Simulation summary

| crystal | symmetry | case | method | remark | result |
|---|---|---|---|---|---|
| Al₂LuO₆Y | R32, rhombohedral | +2% biaxial strain parallel to (0001), zero out-of-plane strain | PET-MAD-S 1.6+D3(BJ) (machine-learned potential) | - | energy difference ΔE with respect to the unstrained lattice 13.23 meV/atom; average in-plane stress (tensile positive) 10.34 GPa |
| Sr$_{2}$NbTiO$_{6}$ | P4/mmm | ε$_{biax}$ = -3% in the (110) plane | rev-vdW-DF2 | doubtful: the k-mesh, or the interpolation on it, may be too coarse | average DOS within approximately ±0.2 eV of the Fermi level 0.182 states/eV per atom |